Simulation summary

ε-GaSe(0001)/SrTiO₃(100) interface
functional: r²SCAN+rVV10
work of separation: 0.330 J/m²
shortest distance across: 3.16 Å
interface dipole: -0.135 eV

interface of AgTa₀.₂₅Sb₀.₇₅O₃ with PbSn₀.₂₅Ti₀.₇₅O₃ on AgTa₀.₂₅Sb₀.₇₅O₃(001)
functional: a dielectric-dependent hybrid with spin–orbit coupling
remark: this method failed a lab check: barrier for electrons
electron barrier from the first layer into the second: 0.893 eV

Fm-3m Au(111) on I41/amd YVO4(110)
functional: r²SCAN+rVV10
remark: this method failed a lab check: work of separation
work of separation: 0.487 J/m²

WSi₂(110)/Sr₃P₂O₈(0001) interface
functional: r²SCAN+rVV10 with HSE06 band edges
remark: this method failed a lab check: a barrier's change between two metals on one substrate
electron barrier: 4.03 eV
hole barrier: 3.50 eV

Cu(001) on Si-ended Ti3SiC2(0001) (312 MAX structure)
functional: r²SCAN+rVV10
work of separation: 3.76 J/m²
work of adhesion (at most twice the metal's surface energy): 3.76 J/m²
contact angle: 30.3 degrees
spacing: 1.69 Å

Ag(100)/BaHfN₂(001) interface
functional: r²SCAN+rVV10
shortest distance across: 2.48 Å
interface dipole: 2.95 eV

ZrSeS/WSSe bilayer
functional: r²SCAN+rVV10
binding energy: 15.6 meV/Å²
spacing: 3.48 Å
interface dipole: 0.0888 eV

Mo₅Ge₃(110)/GaAsO₄(01-12) interface
functional: r²SCAN+rVV10
shortest distance across: 2.06 Å

MgS0.1875Se0.8125/Hg0.5625Zn0.4375S0.8125Te0.1875 on InP(001)
functional: HSE06 with spin–orbit coupling
electron barrier from the first layer into the second: -1.58 eV
hole barrier from the first layer into the second: -1.08 eV
calculated first layer's gap: 3.61 eV
calculated second layer's gap: 0.953 eV

PbSe(100)/AgSbF₆(100) interface
functional: r²SCAN+rVV10
work of separation: 0.660 J/m²
shortest distance across: 2.47 Å
interface dipole: -0.699 eV

Fm-3m TiC(100) on C2/m Ni3Sn4(001)
functional: r²SCAN+rVV10
work of separation: 1.74 J/m²
shortest distance across: 1.98 Å
contact potential: 0.182 eV

Fm-3m SrF2(111) on F-43m GaAs(111)B, fit 2
functional: r²SCAN+rVV10 with HSE06 band edges
valence offset (film less substrate): -5.43 eV
conduction offset (film less substrate): 2.33 eV

Cu(001) on N-ended TaN(10−12) (tungsten carbide structure)
functional: r²SCAN+rVV10
work of separation: 2.07 J/m²
work of adhesion (at most twice the metal's surface energy): 2.07 J/m²
contact angle: 88.5 degrees
spacing: 1.61 Å

Pb(111)/Rb₂SnCl₆(111) interface
functional: r²SCAN+rVV10
shortest distance across: 3.51 Å
interface dipole: -0.494 eV

Pnma Ni2Si(001) on Pm-3m K3OI(100)
functional: r²SCAN+rVV10
shortest distance across: 1.65 Å
interface dipole: 4.28 eV

monoclinic Sr₂CdWO₆
functional: DFT (r2SCAN)
formation energy: -2.63 eV/atom